Formula	System	Method	Effective coordination number of Al	Mean bond length of Al [Å]	Effective coordination number of Hf	Mean bond length of Hf [Å]	Effective coordination number of Be	Mean bond length of Be [Å]
cubic rocksalt (B1) AlN with beryllium and hafnium substituting 25% and 25% of the cations, respectively	fully relaxed Al24Be12Hf12N48 supercell, one special quasi-random structure	r2SCAN+rVV10	5.5	2.038	5.7	2.151	3.0	1.714